Co2Pd (I4/mmm), (110) surface, 9.2 Å film
functional: PBEsol
magnetic moment: 1.3 μB/atom

La2Co3 (Cmce), (110) surface, 8.5 Å film
functional: PBEsol
magnetic moment: 0.3 μB/atom